Simulation summary

Formula  Case  Theory  Remark  Fracture-surface segregation energy of an interstitial solute relative to bulk Cu, solute on the Cu side (negative if bound) [eV]
Cu(111)/Si-terminated 3C-SiC(111) coincidence interface containing B  area per solute 0.72 nm², supercell with 13:9 surface cells, rotation angle 13.9°, in-plane strains in SiC of -1.4% and -1.4%  r²SCAN  not checked against measurements; an idealized interface, with no sites tried inside the SiC; the conductor would break within itself first  -0.34
H at the coincidence boundary between Cu (111) and hexagonal wurtzite AlN (000$\bar{1}$) terminated by N  area per solute 0.72 nm², supercell with 13:9 surface cells, rotation angle 13.9°, in-plane strains in AlN of -2.2% and -2.2%  r²SCAN  not checked against measurements; an idealized interface, with no sites tried inside the AlN; the cell's two interfaces act on each other across the thin layer; the fracture surfaces are metastable; the conductor would break within itself first  -0.71